Calculated properties

Within PBEsol, Co [P63/mmc] (in tension along [0001], other stresses relaxed) (remark: past the first instability in PBEsol) is found to have a total magnetization per 2-atom cell under 27.5% tensile strain of 3.5 μ_B, a total magnetization per 2-atom cell under 30% tensile strain of 3.51 μ_B, a total magnetization per 2-atom cell under 32.5% tensile strain of 3.52 μ_B and a total magnetization per 2-atom cell under 35% tensile strain of 3.53 μ_B.
Fe [Im-3m] (in shear on (123) along [-1-11], other stresses relaxed) was studied in PBEsol, where its net magnetic moment of the 1-atom cell under a shear strain of 17.5% equals 2.18 μ_B, its net magnetic moment of the 1-atom cell under a shear strain of 18.7% equals 2.18 μ_B, its net magnetic moment of the 1-atom cell under a shear strain of 21% equals 2.19 μ_B and its net magnetic moment of the 1-atom cell under a shear strain of 24.5% equals 2.21 μ_B.